Computed values

| crystal | space group | method | result | observed |
|---|---|---|---|---|
| hexagonal Ta₂ZrB₆ | P6/mmm, no. 191 | DFT (r2SCAN) | γ at τ_max 30 %; theoretical shear strength of the (001) planes in the a direction 37.1 GPa | - |
| monoclinic SnHfO₄ (111̄) surface | P2/c, no. 13 | DFT (r2SCAN) | ionization potential (IP) 7.2 eV | - |
| tetragonal trinickel phosphide | - | PBEsol+DMFT at 600 K with a fixed double counting | magnetic-ion contribution to the states at the poorer edge of the DMFT gap (0 if there is no gap or a wide band sets it) 0.00 % | - |
| rhombohedral Au₃K₂RbSb₂ | R3̄m, no. 166 | r2SCAN+rVV10 | shear elastic modulus 13 GPa; elastic modulus 32 GPa | - |
| rhombohedral Ge₃Te₄ | R3̄m, no. 166 | DFT (r2SCAN) | density ρ 6.16 g/cm3; decomposition energy (negative if stable) 49 meV/atom; E_coh per atom 2.97 eV/atom; total density of states (TDOS) at EF 0.62 per eV per atom | - |
| mazorite (barium phosphate) | - | hybrid DFT (HSE06) | heat of formation -3.0 eV/atom | formation enthalpy = -992 kcal/mol (298 K) |
| tetragonal SnBeCu₂Te₄ | I4̄2m, no. 121 | DFT (r2SCAN) | net magnetization 0.0 Bohr magnetons per atom | - |
| orthorhombic AlCd₂Ca | Cmcm, no. 63 | DFT (r2SCAN) | net magnetization 0.0 Bohr magnetons per atom | - |